{"compound": "hexagonal GaAl2C", "space_group": "P6_3/mmc", "method": "r2SCAN", "remark": "doubtful", "DOS near EF (about ±0.4 eV) [states/eV per atom]": 0.208}
{"compound": "PtAg15", "space_group": "P-6m2", "system": "neutral Ag vacancy (site 2 of 5), 32-atom cell", "method": "HSE06", "DOS near EF (about ±0.4 eV) [states/eV per atom]": 0.256}
{"compound": "monoclinic CaPd2P2", "space_group": "P2/m", "system": "point defect Zr_Ca, 1/6 substitution", "method": "PBEsol", "DOS near EF (about ±0.4 eV) [states/eV per atom]": 0.421}
{"compound": "hexagonal W2TiMoTe8", "space_group": "P-6m2", "system": "neutral point defect Te_i, cell size N_atoms = 36", "method": "rev-vdW-DF2", "remark": "doubtful: the cells may differ in a second way, such as a distortion that only some of them made, so their differences needn't come from the stated change", "DOS near EF (about ±0.4 eV) [states/eV per atom]": 0.257}
{"compound": "monoclinic TiMo3S7Se", "space_group": "Pm", "system": "neutral point defect Vac_S (site 3 of 7), cell size N_atoms = 24", "method": "r2SCAN", "DOS near EF (about ±0.4 eV) [states/eV per atom]": 0.209}
{"compound": "ScNi2In", "space_group": "Fm-3m", "system": "Nb substituting for Sc, 25% Nb", "method": "LDA", "DOS near EF (about ±0.4 eV) [states/eV per atom]": 0.660}
{"compound": "tetragonal BaLa4", "space_group": "I4/mmm", "system": "neutral point defect Vac_La (next to 4 Ba and 8 La), cell size N_atoms = 25", "method": "PBEsol", "DOS near EF (about ±0.4 eV) [states/eV per atom]": 1.560}
{"compound": "cubic NbMnFeAl", "space_group": "F-43m", "method": "PBEsol", "DOS near EF (about ±0.4 eV) [states/eV per atom]": 0.925, "spin polarisation in the vicinity of the Fermi level [%]": -53.34, "maximum local spin moment [μB]": 0.680}
{"compound": "trigonal Si5C3", "space_group": "P3m1", "system": "neutral point defect Si_C (site 2 of 3), cell size N_atoms = 32", "method": "optB88-vdW", "DOS near EF (about ±0.4 eV) [states/eV per atom]": 0.132}
{"compound": "TaCrGaC", "space_group": "P-6m2", "system": "neutral Cr vacancy, 32-atom cell", "method": "PBEsol", "DOS near EF (about ±0.4 eV) [states/eV per atom]": 0.559, "total spin moment ms of the cell [μB]": 0.000, "maximum local spin moment [μB]": 0.000}
{"compound": "tetragonal MoSn2", "space_group": "I4/mcm", "system": "point defect Cd_Sn, 1/16 substitution", "method": "rSCAN", "DOS near EF (about ±0.4 eV) [states/eV per atom]": 0.481}
{"compound": "monoclinic BaAg2IrF8", "space_group": "P2/m", "system": "neutral point defect Li_i, cell size N_atoms = 36", "method": "PBEsol", "DOS near EF (about ±0.4 eV) [states/eV per atom]": 0.437, "spin polarisation in the vicinity of the Fermi level [%]": -31.26, "total spin moment ms of the cell [μB]": 1.997, "maximum local spin moment [μB]": 0.388}
{"compound": "orthorhombic Hf3TiN4", "space_group": "Cmmm", "system": "point defect Zr_Hf (site 2 of 2), 8.33% Zr-doped", "method": "PBEsol", "DOS near EF (about ±0.4 eV) [states/eV per atom]": 0.376}
{"compound": "monoclinic GaBPSb", "space_group": "Cm", "system": "point defect Si_Sb (site 3 of 3), 1/6 substitution", "method": "PBEsol", "DOS near EF (about ±0.4 eV) [states/eV per atom]": 0.084}
{"compound": "β1-Cu3Al", "system": "point defect Ga_Al, 1/8 substitution", "method": "HSE12", "DOS near EF (about ±0.4 eV) [states/eV per atom]": 0.213}
{"compound": "tetragonal ScMnGe", "space_group": "P4/nmm", "system": "point defect Cr_Mn, 1/8 substitution", "method": "r2SCAN", "DOS near EF (about ±0.4 eV) [states/eV per atom]": 0.576, "spin polarisation in the vicinity of the Fermi level [%]": -9.80, "total spin moment ms of the cell [μB]": 30.47, "maximum local spin moment [μB]": 3.902}
{"compound": "cubic ZrIr2Zn", "space_group": "Fm-3m", "system": "point defect Pd_Ir, 1/16 substitution", "method": "LDA", "DOS near EF (about ±0.4 eV) [states/eV per atom]": 0.330}
{"compound": "trigonal PtSSe", "space_group": "P-3m1", "system": "point defect In_Pt, 1/8 substitution", "method": "LDA", "DOS near EF (about ±0.4 eV) [states/eV per atom]": 0.238}
{"compound": "tetragonal PtPd12In3", "space_group": "P4/mmm", "system": "point defect Ag_In (site 1 of 2), 1/6 substitution", "method": "PBEsol", "DOS near EF (about ±0.4 eV) [states/eV per atom]": 1.003}
{"compound": "orthorhombic Sc4BiTeS2", "space_group": "Pmmm", "method": "OFR2", "DOS near EF (about ±0.4 eV) [states/eV per atom]": 0.637}
{"compound": "B2 TiRu", "space_group": "Pm-3m", "system": "As substituting for Ti, 1 in 16", "method": "r2SCAN+SOC", "DOS near EF (about ±0.4 eV) [states/eV per atom]": 0.253}
{"compound": "cubic CoCuAl", "space_group": "F-43m", "system": "point defect Zn_Cu, 1/8 substitution", "method": "rMS-RPBEl", "DOS near EF (about ±0.4 eV) [states/eV per atom]": 0.787, "spin polarisation in the vicinity of the Fermi level [%]": -43.23, "maximum local spin moment [μB]": 1.559}
{"compound": "tetragonal RuSn2", "space_group": "I4/mcm", "method": "LDA", "DOS near EF (about ±0.4 eV) [states/eV per atom]": 0.671}
{"compound": "YbNi2", "space_group": "Fd-3m", "method": "PBEsol", "remark": "doubtful", "DOS near EF (about ±0.4 eV) [states/eV per atom]": 4.864}